First-principles data

We ran PBE on a (10-10) slab of AlAs (thickness ≈ 14 Å, P substituted for the outermost As) and found that its calculated band gap Eg is 1.6 eV. We ran rVV10 on GaBAl10N12 (P1) and found that its calculated band gap Eg is 3.6 eV.